Task: estimate the r²SCAN ΔSCF on r²SCAN+rVV10 geometries result for a C atom (in a molecule with no bond to the surface; bonded to 3 H and Si; one of 3 alike) of intact adsorbed SiMe3(NMe2) on ruthenium (0001) bearing a complete H adlayer in the fcc positions (coverage 0.99 per nm²) (remark: not checked against measurements; the hole is probably overscreened in this small cell).
Answer: core-level C 1s binding-energy shift (relative to C bonded to 3 H and Si in gaseous SiMe3(NMe2), after adding the adsorbate-free surface's work function) -0.91 eV and C 1s final-state shift relative to C bonded to 3 H and Si in gas-phase DMATMS (vacuum-referenced by adding the adsorbate-free surface's work function) -1.42 eV

Task: estimate the LAK with a full core hole on r²SCAN geometries result for an O atom (neighbours Ga at 1.87 Å (which has 4 O), In at 2.08 Å (5 O), Zn at 2.08 Å (5 O), In at 2.20 Å (6 O)) in amorphous InGaZnO_x (In/Ga/Zn molar ratio 3/2/1) (defect-free, quenched sample 8, 1 eV broadening, energy scale calibrated to ZnO's measured peak) (remark: such values missed their lab check; a learned potential made the glass).
Answer: E<sub>onset</sub> (O K-edge, σ = 0.25 Mb) 532.59 eV, O K-edge absorption centroid position in the 528–548 eV window 538.58 eV, X-ray absorption peak energy E<sub>p</sub> (O K edge, 1st of 2 peaks) 535.9 eV and position of the 2nd of 2 oxygen K-edge absorption peaks 543.2 eV

Q: What does r²SCAN+rVV10 give for the etch step *Ga + *OH + HF(g) + NH3(g) → *Ga-F + H2O(g) + NH3(g) (HF turning OH into H2O, with NH3 as the proton's relay) on GaN(10-10), with one OH on each top Ga and one H on each top N (0.99 nm² cell) (remark: the saddle covers only a later part of the step; charges from the smooth valence density)?
A: The net Bader charge on the O atom involved in the reaction at the transition state is -1.31 e, the net Bader charge on the F atom involved in the reaction at the transition state is -0.81 e and the net Bader charge on the N atom involved in the reaction at the transition state is -1.35 e.

Q: What does PW6B95-D3(BJ)//ωB97X-D3(BJ) give for the protolytic elimination of CH<sub>4</sub> from Ta(CH<sub>3</sub>)<sub>3</sub>Cl<sub>2</sub> + N<sub>2</sub>H<sub>4</sub> to form Ta(NH<sub>2</sub>NH)(CH<sub>3</sub>)<sub>2</sub>Cl<sub>2</sub> in the gas phase (remark: the same calculation in ωB97M-V missed its lab check on transition metals' reaction enthalpies)?
A: The 298 K reaction enthalpy is -161.9 kJ/mol.

Q: What does rev-vdW-DF2 give for Hhfac adsorbed on Ir(100) (Hhfac: hexafluoroacetylacetone (enol))?
A: The ΔZPE_ads is -0.03 eV, the Bader charge on the adsorbate (net) is -0.76 e, the adsorption-induced work function change at a coverage of one adsorbate per 1.86 nm² is 0.04 eV and the maximum harmonic vibrational wavenumber of the adsorbate is 3088 cm-1.

Q: What does transition-state theory on HSE06-D3(BJ)//r²SCAN+rVV10 give for the ligand transfer F* + SiCl4 → Cl* + SiFCl3, which hands Cl to the added Ga atom (originally bonded to 6 F) on GaF<sub>3</sub>(01-12) with a single GaF<sub>3</sub> unit added (2.01 nm² cell) (remark: r2SCAN+rVV10 missed its lab check on barriers; the barrier may be largely the molecule's release from another site)?
A: The common logarithm of the reaction frequency per free site in s⁻¹ at 150 °C, gas supplied at 1 Torr is -1.0, the common logarithm of the reaction frequency per free site in s⁻¹ at 250 °C, gas supplied at 1 Torr is -0.6, the common logarithm of the reaction frequency per free site in s⁻¹ at 350 °C, gas supplied at 1 Torr is -0.2, the log10 of the rate constant (s⁻¹) from the adsorbed state at 150 °C is 4.0, the log10 of the rate constant (s⁻¹) from the adsorbed state at 250 °C is 5.6 and the log10 of the rate constant (s⁻¹) from the adsorbed state at 350 °C is 6.7.

Q: What does LAK on r²SCAN geometries give for an O atom (bonded to 3 In; to 4 In without the defect; 2.84 Å from the defect) at an O vacancy with one H 3.9 Å away (charge +1; as H on metal; the missing O was bonded to 1 In and 3 Zn; the metals nearest to the vacant site are Zn at 2.0 Å, Zn at 2.1 Å, Zn at 2.4 Å, In at 2.5 Å and In at 3.0 Å) in amorphous InGaZnO_x (In/Ga/Zn molar ratio 3/1/1) (remark: such values missed their lab check; a learned potential made the glass)?
A: The C_Q(¹⁷O) is 4.08 MHz.

Task: estimate the r²SCAN+rVV10 result for a free-standing (101) slab of tetragonal (P42/nmc) Hf<sub>0.5</sub>Zr<sub>0.5</sub>O<sub>2</sub> with 6 cation layers (indexed on a 3.6 × 3.6 × 5.2 Å cell, Hf and Zr in alternate planes, with 2 H2O taken up on each face, doped with 1 Ge for Hf per 45 Å² cell, dopants in the second cation layer at the face with the higher vacuum level before doping) (remark: not checked against measurements; sensitive to the arrangement of H).
Answer: mean doping-induced bond-vector change in cation layer 1 from the face with the higher pre-doping vacuum level 0.16 Å, mean doping-induced bond-vector change in cation layer 2 from the face with the higher pre-doping vacuum level 0.23 Å, mean doping-induced bond-vector change in cation layer 3 from the face with the higher pre-doping vacuum level 0.13 Å, mean doping-induced bond-vector change in cation layer 4 from the face with the higher pre-doping vacuum level 0.05 Å, mean doping-induced bond-vector change in cation layer 5 from the face with the higher pre-doping vacuum level 0.01 Å and mean doping-induced bond-vector change in cation layer 6 from the face with the higher pre-doping vacuum level 0.01 Å

Task: estimate the DFT-r2SCAN result for single-layer SnS-type SiGeTe<sub>2</sub> with upper Si/Te and lower Ge/Te atoms (in a form with no polar shift, on the polar form's lattice) (remark: not checked against measurements; the gap closes away from the polar form, so it's sensitive to the k-mesh; the gap closes, so it's sensitive to the k-mesh).
Answer: ΔE vs. the polar structure 211.10 meV per 4-atom cell

Q: What does r²SCAN+rVV10 give for the reaction N-SiH(NH2)(NMe2)* + NH3 → N-SiH(NH2)2* + HNMe2 (co-reactant's ligand exchange; following N-H* + SiH(NMe2)3 → N-SiH(NMe2)2* + HNMe2 and then N-SiH(NMe2)2* + NH3 → N-SiH(NH2)(NMe2)* + HNMe2; the grafted Si is bonded to one NH of the surface) on β-Si<sub>3</sub>N<sub>4</sub>(0001) functionalized with 6.0 NH<sub>2</sub> and 6.0 NH per square nanometer (1.50 nm² cell)?
A: The final length of the Si-N bond formed in the reaction is 1.72 Å.

Task: estimate the r²SCAN-D4/SMD//B3LYP-D4 with 12 explicit outer waters result for the reaction [Ce(C<sub>2</sub>O<sub>4</sub>)(H<sub>2</sub>O)<sub>7</sub>]⁺ + C<sub>2</sub>O<sub>4</sub>²⁻ ⇌ [Ce(C<sub>2</sub>O<sub>4</sub>)<sub>2</sub>(H<sub>2</sub>O)<sub>4</sub>]⁻ + 3 H<sub>2</sub>O in aqueous solution (ligand, in any protonation state: oxalate) (remark: the same calculation in ωB97M-V/SMD missed its lab check; the method's mean absolute error on like measurements is 2.9 log units; Ce's f orbital was held fixed, which can move it by several kJ/mol).
Answer: log10 of the association constant at 25 °C 3.7

Q: What does DFT-r2SCAN give for NbOI<sub>2</sub>-type NbOClBr monolayer, Cl/Br bridge-ordered, metals dimerized across Cl (in a form with the cell's two metals shifted opposite ways, on its own relaxed lattice) (remark: not checked against measurements)?
A: The E − E<sub>polar</sub> is 5.6 meV per 8-atom cell.

Task: estimate the DFT-r2SCAN result for Cl migration by the interstitial mechanism in Nb in Im-3m (at the highest saddle for diffusion in three dimensions, Cl next to 8 Nb).
Answer: Bader charge on Cl -1.10 e and Cl Bader volume 15.4 Å^3

Task: estimate the r²SCAN with semicore states result for a Ga atom (bonded to 4 O at 1.84 to 1.95 Å) in amorphous InGaO_x (In/Ga = 1/1) (defect-free, quenched sample 7) (remark: such values missed their lab check; a learned potential made the glass).
Answer: ⁷¹Ga quadrupole coupling constant (C_Q) 18.4 MHz

Q: What does DFT-r2SCAN give for a Ga atom (bonded to 4 O; 3.56 Å from the defect) at interstitial H (charge -1; as H on metal; nearest metals Zn at 1.6 Å, Zn at 1.7 Å, Ga at 3.3 Å, Zn at 3.4 Å and Zn at 3.5 Å) in amorphous GaZnO_x (Ga/Zn = 1/5) (remark: such values missed their lab check; a learned potential made the glass; usually not the lowest form at this charge; includes a lasting rearrangement of the glass)?
A: The ⁷¹Ga quadrupole coupling constant (C_Q) is 31.9 MHz and the quadrupolar asymmetry is 0.87.

Q: What does DFT-r2SCAN give for a Zn atom (bonded to 4 O; to 5 O without the defect; 2.65 Å from the defect) at an O vacancy holding one H (charge -1; as H on metal; the missing O was bonded to 2 In and 2 Zn; nearest metals Zn at 1.9 Å, In at 2.1 Å, Zn at 2.7 Å, In at 3.0 Å and Ga at 3.2 Å) in amorphous In-Ga-Zn oxide (In:Ga:Zn = 1:1:2) (remark: such values missed their lab check; a learned potential made the glass; metals trap two of the electrons, and in HSE06 such forms are almost never as stable as charge +1)?
A: The ⁶⁷Zn quadrupolar coupling constant C_Q is 19.0 MHz and the quadrupolar asymmetry is 0.55.

Task: estimate the RPBE//rev-vdW-DF2 result for the formation of Al* and Cl* from AlCl* on a NiAl(100) slab with Al termination.
Answer: intrinsic activation energy of the surface step, from the adsorbed reactant 0.78 eV and E<sub>TS</sub> relative to the gas-phase reactant -1.69 eV

Task: estimate the RPBE//rev-vdW-DF2 result for PF<sub>3</sub>* dissociation to PF<sub>2</sub>* and F* on NiSi(010) with mixed Ni/Si termination (indexed with b < a < c).
Answer: intrinsic activation energy of the surface step, from the adsorbed reactant 0.63 eV and E<sub>TS</sub> relative to the gas-phase reactant 0.14 eV

Task: estimate the PBEsol ΔSCF on r²SCAN geometries result for a vanadium atom occupying a Hf lattice site in zircon-type HfSiO<sub>4</sub> (charge +1, atom: Si with 4 O at 1.62 to 1.66 Å, 3.5 Å from the defect) (remark: such values missed their lab check; the frozen core may make Si's shifts 10 to 20% too large).
Answer: Si 2p core-level binding energy shift from the defect-free crystal 0.37 eV

Q: What does HSE06 on r²SCAN geometries give for an O atom (bonded to 2 Ga and 1 Zn; 3.29 Å from the defect) at an O vacancy holding one H (charge +1; as H on metal; the missing O was bonded to 2 Ga and 2 Zn; nearest metals Ga at 2.2 Å, Zn at 2.4 Å, Ga at 2.4 Å, Zn at 2.6 Å and Ga at 3.5 Å) in amorphous GaZnO_x (Ga/Zn = 2/1) (remark: such values missed their lab check; a learned potential made the glass)?
A: The C_Q(¹⁷O) is 4.46 MHz.

Q: What does ωB97M-V without VV10//ωB97X-D3(BJ) give for gaseous S(OiPr)2 (name: diisopropoxosulfur) (remark: not checked against measurements)?
A: The orientationally averaged static electronic polarizability is 16.0 Å^3.

Task: estimate the r²SCAN+rVV10 result for the reaction Si-O + HCl → Si-Cl + H-O of one molecule with one Si-O bond in amorphous Zn<sub>2</sub>SiO<sub>4</sub> network (at one 1.63 Å bond picked for a low transition state, with the attacked Si bonded to 4 O, and the leaving O to 1 Si and 2 Zn at angles of 98° and 110° to the bond) (remark: a learned potential made the glass; other bonds change too; the molecule splits at another bond first).
Answer: ZPE correction to ΔE<sub>rxn</sub> (relative to the separated gas molecule and glass) 0.15 eV

Q: What does BEEF-vdW on rev-vdW-DF2 geometries give for an ordered monolayer of C6H6O (R-OH → RO* + ½ H2, R = phenyl) on pristine Al(111) (remark: not checked against measurements; a thicker slab binds a little more weakly; a small difference, which magnifies errors)?
A: The reaction energy per additional molecule as coverage goes from 3.63 to 4.15 nm⁻² (negative if favourable) is -1.4 eV and the reaction energy per additional molecule as coverage goes from 4.15 to 4.84 nm⁻² (negative if favourable) is -1.1 eV.

Task: estimate the HSE06 on r²SCAN+rVV10 geometries result for wurtzite AlN alloyed with Zn and Ti at 16.7% and 16.7% of the cation sites, respectively ((0001) film at 0% biaxial strain, one quasi-random Al32Zn8Ti8N48 cell, lowest unconstrained path found for polarization reversal in 48 formula units).
Answer: calculated band gap E<sub>g</sub> (at the transition state) 2.33 eV

Q: What does r²SCAN on HSE06 geometries give for Al on Y's site next to interstitial O in cubic Y2O3 in Ia-3 (charge +1, spin 1/2, on the Y site with 6 O at a mean 2.28 Å, about C1 symmetry, nucleus: O with 4 Y at 2.23 to 2.33 Å, 2.78 Å from the atom with the most spin) (remark: this charge is never the stable one; in a test radical the isotropic part was over 25% off the all-electron value)?
A: The ¹⁷O isotropic hyperfine coupling constant is -7.61 MHz and the ¹⁷O dipolar hyperfine coupling T (A∥ = a<sub>iso</sub> + 2T) is -8.09 MHz.

Q: What does ωB97X-D3(BJ) give for gaseous Ti(SiMe3)(OMe)3 (name: trimethoxo(trimethylsilyl)titanium)?
A: The Ti-Si internuclear distance is 2.518 Å, the centre-to-ligand Ti–O distance is 1.787 Å, the O-Ti-O bond angle is 118 ° and the angle between the Ti–O and Ti–Si bonds is 98 °.

Task: estimate the RPBE on rescaled r²SCAN geometries result for Br trapped at a vacancy of Si in TiSi2 in Cmcm (the lowest of the inequivalent Si sites, Br next to 4 Ti and 8 Si) (remark: not checked against measurements; the lowest interstitial has a host atom off its site, which may take a high barrier to reach; includes the vacancy's move to another kind of site).
Answer: vacancy trapping energy of interstitial bromine neglecting zero-point energy (positive when trapping is favorable) 4.70 eV and trapping energy of interstitial bromine at the vacancy (positive if trapping is favourable, including r2SCAN zero-point energy) 4.69 eV

Q: What does PBEsol ΔSCF on r²SCAN geometries give for a Sc atom occupying a Ti lattice site in rutile TiO<sub>2</sub> (charge -1, atom: O with 2 Ti at 1.90 to 1.91 Å and 1 Sc at 2.07 Å, 2.1 Å from the defect) (remark: such values missed their lab check)?
A: The O 1s core-level binding energy shift from the defect-free crystal is -0.11 eV.

Task: estimate the optB88-vdW//rev-vdW-DF2 result for the reaction N(CH3)3* → CH3N(CH2)CH3* + H* on Al-terminated D023-ZrAl3(110) (remark: the same calculation in rev-vdW-DF2 missed its lab check).
Answer: intrinsic activation energy of the surface step, from the adsorbed reactant 1.51 eV and E<sub>TS</sub> relative to the gas-phase reactant 0.31 eV

Task: estimate the ωB97M-V/SMD//B3LYP-D4 result for aqueous acid attack by H<sub>3</sub>O⁺ on cluster-modeled InN (InCl<sub>2</sub>(H<sub>2</sub>O)-NHIn(OH)<sub>2</sub>(H<sub>2</sub>O)) with hydrolytic In-N bond rupture (3 further explicit waters, etchant at 1 mol/L, hydrolysis) (remark: this method missed its lab check; the metal has fewer neighbors than in many solids, so may react far more easily than its film; the metal may hold too few waters; ωB97M-V's barriers on metals are below measured ones; forms with a further bridge, which can be much lower, were left out).
Answer: Gibbs free energy of activation ΔG‡ at 25 °C for the greatest climb from the reactants or any previously reached minimum 69.6 kJ/mol and per-bond log10 TST rate (rate in s⁻¹) for 1 M etchant at T = 25 °C 0.6

Task: estimate the harmonic transition-state theory on RPBE//rev-vdW-DF2 result for cyclo[CH(SiI<sub>2</sub>)CHCHCHCH]* → Cp(ads) + SiI<sub>2</sub>* on the Co/Si-terminated (110) surface of CoSi<sub>2</sub> (remark: an adsorbate has partly split; further bonds break past the saddle).
Answer: log10 of the backward rate constant in site⁻¹ s⁻¹ at 300 °C and unit coverages 4.7

Q: What does HSE06 ΔSCF on r²SCAN+rVV10 geometries give for a B atom (in BCl2; bonded to 2 Cl, and to O of the surface) of the adsorbed product of the step BCl3 → BCl2* + Cl* on bare α-Al2O3(0001) (coverage 0.73 per nm²) (remark: its lab check passed, but had no case like this; the product may have lower forms; less sure, as electrons probably drifted into a level that the hole pulls down)?
A: The B 1s binding energy (referenced to the vacuum level of the adsorbate-free surface, calibrated to one measured line) is 199.71 eV.